Calculated properties

crystal & symmetry & case & method & remark & result \\
\hline
YMn2Al5 & I4/mmm & neutral Al vacancy (13-fold site), 32-atom cell, from the pure elements & PBEsol & - & energy of formation 2.83 eV \\
RhAl₃ & Cmcm, #63 & - & SOGGA11 & - & cell volume per atom 15.5 Å³/atom \\
HgZn₂SeTe₂ & P3m1, #156 & I_Se (next to 4 Zn), 1/6 substitution & LDA & doubtful: it includes the strain energy of another functional's geometry & substitution energy E_sub 0.69 eV \\
ScNiAlN & P4/nmm, #129 & - & LDA & - & calculated E_g 0.00 eV \\
rock-salt scandium monoselenide & Fm3̄m, #225 & Ta_Sc, 1/16 substitution & HSE06 & - & DOS near E_F (about ±0.4 eV) 0.475 states/eV per atom \\
Ir₂CuNi & Pmm2, #25 & - & LDA & - & DOS near E_F (about ±0.4 eV) 1.162 states/eV per atom \\
Au₃SnSb₂ & I4/mmm, #139 & (100) surface plane, 8.0 Å thick layer & vdW-DF2 & doubtful: it includes the strain energy of another functional's geometry & specific surface energy 0.43 J/m2 \\
BaCoAuP & P4/nmm, #129 & (100) surface plane, 3.8 Å thick layer & PBEsol+DMFT & - & highest long-lived on-site d-electron moment in the paramagnetic (PM) phase 0.153 Bohr magnetons; maximum short-time (τ = 0) d-shell moment 1.365 Bohr magnetons; effective mass enhancement 1.210 \\